At the r²SCAN level, the (010) face of Zn4Ti3Mg (Pmmm, orthorhombic) (top layer Ti2Zn2, then MgTiZn2 and, on the other side, top layer MgTiZn2, then Ti2Zn2) shows an average surface formation energy of 1.58 J m-2 and an average of the principal surface stresses (mean of both faces, tension positive) of 1.0 N/m.